{"compound": "AuLaAs", "space_group": "P3m1, No. 156", "method": "DFT-HSE06", "calculated energy band gap [eV]": 0.00}
{"compound": "PdRb₂O₂(010) slab", "space_group": "Immm, No. 71", "system": "film 6.1 angstroms in thickness", "method": "DFT-HSE06", "calculated energy band gap [eV]": 1.05}
{"compound": "MnTiSb", "space_group": "Pnma, No. 62", "method": "BLYP", "remark": "doubtful", "calculated energy band gap [eV]": 0.00}
{"compound": "Cu₂ScMg(101̄0) slab", "space_group": "P6₃/mmc, No. 194", "system": "film 7.6 angstroms in thickness", "method": "r2SCAN+rVV10", "calculated energy band gap [eV]": 0.00}
{"compound": "SnAg₂STe₂(100) slab", "space_group": "Cmc2₁, No. 36", "system": "film 6.6 angstroms in thickness", "method": "TASK", "calculated energy band gap [eV]": 1.56}
{"compound": "Ga2Al2NP3", "space_group": "R3m", "system": "(11-20) surface, 3.7 Å film", "method": "DFT-HSE06", "calculated energy band gap [eV]": 3.11}
{"compound": "CoO₈Cl₂", "space_group": "R3̄, No. 148", "method": "DFT-r2SCAN", "calculated energy band gap [eV]": 1.84}
{"compound": "Ru₂ScAs₂", "space_group": "Fmmm, No. 69", "method": "rev-vdW-DF2", "calculated energy band gap [eV]": 0.00}
{"compound": "VNbO₅(010) slab", "space_group": "P2₁/m, No. 11", "system": "film 9.2 angstroms in thickness", "method": "HISS", "calculated energy band gap [eV]": 3.86}
{"compound": "Pb₂Pd(100) slab", "space_group": "I4/mcm, No. 140", "system": "film 10.3 angstroms in thickness", "method": "DFT-PBEsol", "calculated energy band gap [eV]": 0.00, "observed": "bulk Pb2Pd (C16, I4/mcm): band gap = 0 eV (a metal, no gap)"}
{"compound": "Ag₂GeSTe₂(010) slab", "space_group": "Cmc2₁, No. 36", "system": "film 10.9 angstroms in thickness", "method": "HSE12s", "calculated energy band gap [eV]": 1.24}
{"compound": "Ag2Zn8Ga", "space_group": "C2/m", "system": "(100) surface, 20.1 Å film", "method": "DFT-r2SCAN", "calculated energy band gap [eV]": 0.00}
{"compound": "Mo₃WNb", "space_group": "I4mm, No. 107", "method": "HSE03+SOC", "calculated energy band gap [eV]": 0.00}
{"compound": "Pd3In2As", "space_group": "Cmc21", "system": "(100) surface, 11.6 Å film", "method": "optPBE-vdW", "calculated energy band gap [eV]": 0.00}
{"compound": "Sr₃SiCl₂(010) slab", "space_group": "Immm, No. 71", "system": "film 13.2 angstroms in thickness", "method": "HISS", "calculated energy band gap [eV]": 0.73}
{"compound": "WHfS₄(100) slab", "space_group": "P2₁, No. 4", "system": "film 11.3 angstroms in thickness", "method": "HSE03", "remark": "doubtful: the gap is so narrow that the bands may be crossed or inverted", "calculated energy band gap [eV]": 0.07}
{"compound": "TiLiNaTeO₆", "space_group": "R3, No. 146", "method": "LAK", "calculated energy band gap [eV]": 3.62}
{"compound": "LiKS(112̄0) slab", "space_group": "P6₃/mmc, No. 194", "system": "film 10.4 angstroms in thickness", "method": "BEEF-vdW", "calculated energy band gap [eV]": 2.13}
{"compound": "ordered In₀.₅Ga₀.₅Se₀.₇₅Te₀.₂₅", "space_group": "Pm, No. 6", "system": "atomically thin sheet, 1-layer-thick film", "method": "HISS", "calculated energy band gap [eV]": 2.54}
{"compound": "ScTbGe", "system": "film with its surfaces parallel to the (001) planes, roughly 8 Å in thickness, outermost Tb sites occupied by Y", "method": "DFT-HSE06", "calculated energy band gap [eV]": 0.00}
{"compound": "Sn3Se3S", "space_group": "P21/m", "system": "sheet, 2 layers", "method": "DFT-HSE06", "calculated energy band gap [eV]": 0.57}
{"compound": "Al₂Au₃(100) slab", "space_group": "Pnma, No. 62", "system": "film 11.9 angstroms in thickness", "method": "DFT-HSE06", "calculated energy band gap [eV]": 0.00}
{"compound": "CrRh2", "system": "(001) film, about 11 Å thick, with Mo for the outermost Cr", "method": "DFT-HSE06", "calculated energy band gap [eV]": 0.00}
{"compound": "AuAl", "space_group": "Pnma", "system": "(100) surface, 9.3 Å film", "method": "DFT-HSE06", "calculated energy band gap [eV]": 0.00, "observed": "bulk AuAl (phase not stated): band gap = 0 eV (metallic, no gap)"}